Calculated properties

tau-manganese aluminum [P4/mmm], Nb<sub>Al</sub> defect, 12.5% Nb by PBEsol -> average DOS within approximately ±0.4 eV of the Fermi level 0.871 states/eV per atom, spin polarisation of the electronic states near the Fermi level -72.77 %, total spin magnetic moment of the cell 12.93 Bohr magnetons, highest spin moment of any atom 1.688 Bohr magnetons
famatinite-type Cu<sub>3</sub>AsSe<sub>4</sub>, vanadium on the Cu site (site 2 of 2), 6.67% V by BEEF-vdW -> average DOS within approximately ±0.4 eV of the Fermi level 0.388 states/eV per atom
A15 CoV<sub>3</sub>, W<sub>Co</sub> defect, 1 in 8 by r2SCAN+SOC -> average DOS within approximately ±0.4 eV of the Fermi level 0.876 states/eV per atom
TaNb5Co7 [R3m] by HSE06 (remark: doubtful: the cells may be in different spin or electronic states, so their differences needn't come from the stated change) -> average DOS within approximately ±0.4 eV of the Fermi level 0.642 states/eV per atom
Zr3Pd2Zn7 [C2/m], neutral Zr vacancy (20-fold site), 36-atom cell by HSE06 -> average DOS within approximately ±0.4 eV of the Fermi level 0.679 states/eV per atom
Al<sub>2</sub>Ni<sub>3</sub>Pt<sub>4</sub> [C2/m], V<sub>Ni</sub><sup>×</sup> defect (next to 4 Al and 8 Pt), 36-atom cell by HSE06 -> average DOS within approximately ±0.4 eV of the Fermi level 0.331 states/eV per atom, spin polarisation of the electronic states near the Fermi level -1.09 %, total spin magnetic moment of the cell 10.65 Bohr magnetons, highest spin moment of any atom 1.014 Bohr magnetons
Fe<sub>5</sub>Hf [F-43m] by WC -> average DOS within approximately ±0.4 eV of the Fermi level 0.984 states/eV per atom, spin polarisation of the electronic states near the Fermi level -25.66 %, highest spin moment of any atom 2.727 Bohr magnetons
In<sub>3</sub>Rh<sub>2</sub>Ti<sub>3</sub> [P-62m], Hf<sub>Ti</sub> defect, 1 in 9 by PBEsol -> average DOS within approximately ±0.4 eV of the Fermi level 0.665 states/eV per atom
Sr2Mg4InGe3 [P-4m2], neutral Ge vacancy (4-fold site), 30-atom cell by HISS -> average DOS within approximately ±0.4 eV of the Fermi level 0.211 states/eV per atom
GaZn<sub>3</sub>Pt<sub>4</sub>Ca<sub>2</sub> [P-4m2], V<sub>Ca</sub><sup>×</sup> defect, 30-atom cell by r2SCAN+SOC -> average DOS within approximately ±0.4 eV of the Fermi level 0.302 states/eV per atom
La5CoSn [P4/mmm] by PBEsol -> average DOS within approximately ±0.4 eV of the Fermi level 1.188 states/eV per atom
CuAg<sub>12</sub>Au<sub>3</sub> [P4/mmm], Pb<sub>Ag</sub> defect (site 1 of 5), 1 in 24 by PBEsol -> average DOS within approximately ±0.4 eV of the Fermi level 0.301 states/eV per atom